{"compound": "Mo diffusion along the coincidence interface of Rh(111) with Si-terminated 3C-SiC(111)", "system": "4:3 supercell match, relative rotation 30°, with the strain (0.7% and 0.7%) applied to SiC", "method": "r2SCAN meta-GGA", "remark": "this method missed its lab check; an idealized interface", "segregation energy from the energetically most favorable site in bulk rhodium (negative if exothermic) [eV]": -0.07}
{"compound": "zinc-blende boron nitride", "system": "Si(B)-v(N) complex, charge +1, spin 1/2, about Cs symmetry, nucleus: N with 3 B at 1.55 to 1.58 Å and 1 Si at 1.81 Å, 2.97 Å from the atom with the most spin, mean of 2 alike", "method": "DD-PBE0 on HSE06 geometries", "a_iso(¹⁴N) [MHz]": 9.89, "¹⁴N dipolar HFCC A_dip (A∥ = A_iso + 2A_dip) [MHz]": 1.41, "¹⁴N NQCC [MHz]": -0.83, "atomic spin population (Voronoi partitioning) [electrons]": 0.024}
{"compound": "InP (F-43m) with F on 3.12% of the P sites (6.1×10²⁰ cm⁻³)", "system": "periodic array of neutral dopants, at the undoped r2SCAN+rVV10 lattice, site symmetry mm2, no spin-orbit coupling", "method": "LAK on r2SCAN geometries", "remark": "not checked against measurements; another form is close in energy, and other methods may prefer it", "shift of the lowest split CBM level upon doping [eV]": -2.081, "unfolded spectral weight of the lowest component of the split conduction band minimum [%]": 7, "energy of the second-lowest split conduction-band-edge level in the doped crystal relative to the undoped edge [eV]": 0.121, "spectral weight of the second-lowest CBM-derived level [%]": 81}
{"compound": "hydrogenated amorphous silicon carbide (SiC:H) with 42% H (modelled as Si40C44H60)", "system": "reaction Si-C + HCl → Si-Cl + H-C of one molecule with one Si-C bond, at one 1.88 Å bond picked as typical, with the attacked Si bonded to 4 C, and the leaving C to 2 H and 2 Si at angles of 107°, 108° and 111° to the bond", "method": "rev-vdW-DF2 on r2SCAN+rVV10 geometries", "remark": "not checked against measurements; the glass is a bond-switching model", "pre-reactive complex energy relative to the separated reactants (free molecule and empty glass) [eV]": -0.30}
{"compound": "interstitial H at the coherent interface of C54 TiSi2(001) with O-terminated α-quartz SiO2(0001)", "system": "one solute in every 0.59 nm², 1:1 surface cells coincident, 0.1° twist, SiO2 lattice strained by -2.9% and -3.4%, axes ordered from a (shortest) to c (longest)", "method": "r2SCAN meta-GGA", "remark": "not checked against measurements; an idealized interface, with no sites tried inside the SiO2; the fracture surfaces are metastable; the host has moments that may be an artifact; the conductor would break within itself first; the bare oxygen-rich face may have a lower form", "free-surface segregation energy (interstitial, bulk TiSi2 reference, solute on the TiSi2 fracture face, negative = binding) [eV]": -1.60}
{"compound": "β-gallium oxide", "system": "Ca(Ga)-Ti(Ga) complex, charge +1, spin 1/2, on the Ga site with 6 O at a mean 2.00 Å and the Ga site with 6 O at a mean 2.00 Å, about C1 symmetry, nucleus: Ca with 6 O at 2.14 to 2.30 Å, part of the defect, 2.3 Å from the atom with the most spin", "method": "DD-PBE0 on HSE06 geometries", "atomic spin population (Voronoi partitioning) [electrons]": -0.001}
{"compound": "ruthenium monosilicide (RuSi)", "space_group": "#221", "system": "solute Mo atoms, rich limits from the elemental reference phases or the onset of spontaneous vacancy formation, neglecting secondary compound phases", "method": "PBEsol on r2SCAN geometries", "remark": "the same calculation in r2SCAN missed its lab check; this route is in doubt", "equilibrium Ea for Si-vacancy-assisted diffusion from the ground-state site, Ru-rich [eV]": 4.77, "equilibrium activation energy Q for diffusion via Si vacancies in the Si-rich limit, measured from its lowest-energy site [eV]": 7.53}
{"compound": "amorphous InGaZnO_x (In/Ga/Zn molar ratio 10/1/1)", "system": "In atom (bonded to 5 O; 3.36 Å from the defect) at interstitial H (charge +1; as a hydroxyl; nearest metals Zn at 2.5 Å, In at 2.7 Å, In at 2.8 Å, In at 2.8 Å and In at 3.4 Å)", "method": "r2SCAN meta-GGA", "remark": "not checked against measurements; a learned potential made the glass; without the cell's charged background, about 0.2 eV higher per unit of positive charge; with the core hole its sign may differ", "initial-state In 1s core-level shift (CLS) from the mean In binding energy in the defect-free film [eV]": 0.27, "ΔEB(In 1s, initial state) with respect to the same site in the defect-free cell [eV]": 0.07}
{"compound": "rutile SnO2", "space_group": "P42/mnm", "system": "Cr on Sn's site, charge +1, spin 1/2, about D2h symmetry, nucleus: O with 1 Cr at 1.90 Å and 2 Sn at 2.12 to 2.14 Å, 1.9 Å from the atom with the most spin, mean of 4 alike", "method": "r2SCAN on HSE06 geometries", "remark": "the ground state is unsure; in a test radical the isotropic part was over 25% off the all-electron value", "isotropic ¹⁷O HFCC [MHz]": 5.16, "A_dip(¹⁷O) (A∥ = A_iso + 2A_dip) [MHz]": 8.67}
{"compound": "complex of one oxygen vacancy and 2 fluorine atoms near the a-ZrO2/a-Al2O3 interface", "system": "at a depth of 0.1 Å in amorphous Al2O3 from interface 1", "method": "HISS", "remark": "one site in one model; its depth differs with its charge; not checked against measurements", "binding energy of 2 F relative to free atoms (positive = bound), with the Fermi level at the conduction band minimum of amorphous ZrO2 [eV]": 11.84}
{"compound": "β-phase Si3N4(0001) with 6.0 OH and 6.0 NH per nm² and 4.0 HCl per nm² adsorbed on it", "system": "surface area of 1.50 nm² per cell", "method": "rev-vdW-DF2//r2SCAN+rVV10", "remark": "a rebuilt layer, which a real surface needn't reach; the starting surface has a lower form", "vacuum level offset between the modified and unmodified surfaces (modified minus unmodified), referenced to the bulk-like region of the slab [eV]": 0.13}
{"compound": "activated complex in the gas-phase protolytic reaction between Ru(OH)F4 and H2O that yields Ru(OH)2F3 and HF", "system": "reaction path with spin multiplicity 2", "method": "ωB97X-D3(BJ)", "remark": "spin-contaminated", "distance between the Ru and F atoms of the bond being broken [Å]": 2.10, "MBO of the breaking Ru–F bond": 0.45, "distance between the H and O atoms of the bond being broken [Å]": 1.29, "MBO of the breaking H–O bond": 0.38, "length of the forming Ru–O bond [Å]": 1.96, "Mayer bond index for the forming Ru-O bond": 0.77}
{"compound": "grain-boundary H in fcc Cu (Σ7 twist, (111) plane)", "system": "area per solute atom of 1.16 nm²", "method": "r2SCAN meta-GGA", "remark": "not checked against measurements", "FS segregation energy with the solute in its most stable site on either fracture surface, interstitial site in bulk Cu as zero (negative = bound) [eV]": -0.76}
{"compound": "product complex of the gas-phase ligand exchange MoH2(EtCp)2 + SiH2Cl2 → MoH(EtCp)2Cl + SiH3Cl", "system": "multiplicity: singlet", "method": "PW6B95-D3(BJ)//ωB97X-D3(BJ)", "remark": "not checked against measurements", "ΔH_298 with respect to the isolated reactants [kJ mol⁻¹]": -5.3}
{"compound": "ditungsten nitride (W2N)", "space_group": "#141", "system": "Co(i)", "method": "r2SCAN meta-GGA", "net Bader charge of cobalt [e]": -0.89, "μ(Co) [μ_B]": 0, "relaxation volume [Å^3]": 14.6, "shortest Co-W interatomic distance [Å]": 2.16}
{"compound": "one Br atom on free-standing graphene with one N_4V_2 centre (a divacancy whose 4 rim atoms are N)", "method": "transition-state theory on r2SCAN+rVV10", "remark": "not checked against measurements; the atom probably desorbs more easily than it passes; rough, by a factor of ten or more; no tunnelling", "base-10 logarithm of the through-sheet barrier-crossing rate in s⁻¹ (from the landing position, 25 °C)": -47.1, "log10 of the prefactor for crossing the barrier through the sheet in s⁻¹, from where it lands, 25 °C": 11.0, "base-10 logarithm of the through-sheet barrier-crossing rate in s⁻¹ (from the landing position, 400 °C)": -14.7, "log10 of the prefactor for crossing the barrier through the sheet in s⁻¹, from where it lands, 400 °C": 11.1}
{"compound": "vanadium trialuminide (VAl3)", "space_group": "#139", "system": "mode I cleavage on (101), D0₂₂ structure, separated between atomic planes 0.85 Å apart, Al outermost on both halves", "method": "r2SCAN meta-GGA", "remark": "r2SCAN probably overstates the clean faces' magnetism", "rigid decohesion energy at an opening of 0.15 Å [J/m^2]": 0.103, "rigid decohesion energy at an opening of 0.3 Å [J/m^2]": 0.362, "rigid decohesion energy at an opening of 0.45 Å [J/m^2]": 0.717, "rigid decohesion energy at an opening of 0.6 Å [J/m^2]": 1.118, "rigid decohesion energy at an opening of 0.8 Å [J/m^2]": 1.660, "rigid decohesion energy at an opening of 1.05 Å [J/m^2]": 2.272}
{"compound": "boron arsenide (BAs)", "space_group": "#216", "system": "[100] tensile test at a constant confining pressure of 4 GPa, other stresses relaxed, stress and strain measured from the hydrostatically compressed state", "method": "r2SCAN meta-GGA", "lowest normal-mode frequency of a small supercell at tensile strain ε = 27.5% (centre-of-mass translations omitted, negative for an unstable mode) [THz]": 3.52}
{"compound": "tetragonal P42/nmc Hf0.25Zr0.75O2 with Al substituting 6.25% of the cation sites and charge-compensating vacancies on 1.56% of the O sites", "system": "relaxed lattice parameters and positions (zero stress), one Zr23Hf7Al2O63 SQS, no configurational averaging", "method": "r2SCAN+rVV10", "remark": "the cell is held, and may deform if free", "Born effective charge Z* of Al (average) [e]": 3.24, "Born effective charge Z* of Zr (average) [e]": 5.35, "Born effective charge Z* of Hf (average) [e]": 5.25, "Born effective charge Z* of O (average) [e]": -2.64}
{"compound": "α-cristobalite SiO2(101) with 4.9 single silanols per nm²", "system": "band of the antisymmetric W-F stretch of F bonded to W (mixed with the motion of the slab's own bonds; the higher in wavenumber of 2 such; 2 modes per cell) at the reacting site after the step O-SiMe3* + WF6 → O-WF5* + SiMe3F (earlier: SiMe3(NMe2) binds at O-H and loses NMe2 as HNMe2), 1.6 nm² cell", "method": "DFT (PBEsol)", "remark": "not checked against measurements; the product may have lower forms; less sure, as it couples to atoms that were held; rough, from few k-points", "sum of the two in-plane components of the infrared intensity per cell [km/mol]": 220}
{"compound": "the reaction Mo(C6H6)* → Mo(cyclo[CCHCHCHCHCH])* + H* on Mo(321)", "method": "harmonic transition-state theory on rev-vdW-DF2", "remark": "this method missed its lab check on barriers; an adsorbate's ring lies on the surface, and has nearly left its metal; the barrier may be too low, as DFT didn't follow the whole path", "log10 of the forward rate constant in s⁻¹ at 200 °C": 6.4, "log10 of the forward rate constant in s⁻¹ at 300 °C": 7.6, "log10 of the forward rate constant in s⁻¹ at 400 °C": 8.5, "log₁₀(k_−1/s⁻¹), reverse step, per site with θ = 1 for each reacting adsorbate, T = 300 °C": 3.5}
{"compound": "iridium (Ir)", "space_group": "#225", "system": "random substitution of iridium by arsenic, c = 2.9/100 per lattice site, no phonons, direction-averaged", "method": "LDA + Kubo-Greenwood on PBEsol geometries", "remark": "spin-orbit coupling, which is left out, would probably raise it", "ρ_res [μΩ-cm]": 14.4, "specific residual resistivity of the defects ρ0/c [μΩ cm per % of sites]": 5.0}
{"compound": "clean Pt(111) single-crystal surface", "system": "ordered monolayer of the phosphonic acid C10H6F17O3P (R-PO(OH)2 → RPO3H* + ½ H2, R = 1H,1H,2H,2H-perfluorodecyl), 3 molecules per square nanometre, with 1 in the computational cell", "method": "rev-vdW-DF2", "remark": "this kind of calculation missed its lab check; such changes were mostly too negative", "overlayer-induced change in work function ΔW [eV]": -0.15}
{"compound": "Cr(001)/P4mm-BaTiO3(001)/Cr(001) junction in short circuit", "system": "17 cation planes thick, ending in BaO, bcc Cr strained to fit the film, started as one domain, polarity named as it started, planes counted from the interface that the polarization points away from", "method": "r2SCAN+rVV10", "remark": "not checked against measurements; the film split into two opposed domains, so its polarization and field are only means", "electronic density of states D(EF) in cation layer 7 [per eV per cation]": 0.010, "electronic density of states D(EF) in cation layer 8 [per eV per cation]": 0.94, "electronic density of states D(EF) in cation layer 9 [per eV per cation]": 0.014, "electronic density of states D(EF) in cation layer 10 [per eV per cation]": 1.2, "electronic density of states D(EF) in cation layer 11 [per eV per cation]": 0.015, "electronic density of states D(EF) in cation layer 12 [per eV per cation]": 1.0}